First-principles data

Compound, Symmetry, System, Method, Remark, Total-energy difference E − E_Cmmm [meV/atom]
tantalum pentoxide (Ta₂O₅), Cmmm, started as P2/m, r2SCAN0, doubtful: it includes the strain energy of another functional's geometry, 0.01
L12 Pt3Cu, Pm-3m, -, DFT-LDA, doubtful: it includes the strain energy of another functional's geometry, 9.39
VAl, Pmma, -, rSCAN, doubtful: it includes the strain energy of another functional's geometry, 25.96